Calculated properties

Cd4S3Se (space group R3m) | DFT-PBEsol | lowest ω_opt(Γ) (< 0 if imaginary): 29.45 1/cm | average lattice thermal conductivity at 300 K: 8.260 W/m·K | phonon thermal conductivity κph in the plane normal to c at 300 K: 8.812 W/m·K | average κL at 300 K (isotopically pure): 8.525 W/m·K
C49 TiSi2 (space group Cmcm), +4.5% uniaxial strain along [001], other dimensions held | DFT-PBEsol | lowest ω_opt(Γ) (< 0 if imaginary): 182.3 1/cm
Cd2Zn3S3Se2 (space group R3m) | PET-OMat-S (machine-learned potential) | lowest ω_opt(Γ) (< 0 if imaginary): 31.63 1/cm | average lattice thermal conductivity at 300 K: 4.880 W/m·K | phonon thermal conductivity κph in the plane normal to c at 300 K: 5.390 W/m·K | lattice thermal conductivity in the c direction at 300 K: 3.860 W/m·K | average κL at 300 K (isotopically pure): 4.995 W/m·K
PbCd2SSe2 (space group P3m1) | DFT-PBEsol | lowest ω_opt(Γ) (< 0 if imaginary): 51.38 1/cm
BaMgNa2V2O8 (space group P-3) | r2SCAN+D3(BJ)-ATM | lowest ω_opt(Γ) (< 0 if imaginary): 69.92 1/cm | average electronic part of the relative permittivity: 3.282 | isotropically averaged refractive index n(λ → ∞): 1.812 | linear birefringence (e-ray index minus o-ray index): -0.027
C2F6O3 (space group P-1), at 3 GPa | HSE06+D3(BJ) | lowest ω_opt(Γ) (< 0 if imaginary): 48.38 1/cm
Sn2TiS3Se3 (space group R3) | rVV10 | lowest ω_opt(Γ) (< 0 if imaginary): 52.09 1/cm
Ra3Sr3Se2O4 (space group P-1), on the lattice of Ra3Sr3S2O4 | DFT-r2SCAN | lowest ω_opt(Γ) (< 0 if imaginary): -37.40 1/cm | average electronic part of the relative permittivity: 4.336 | isotropically averaged refractive index n(λ → ∞): 2.082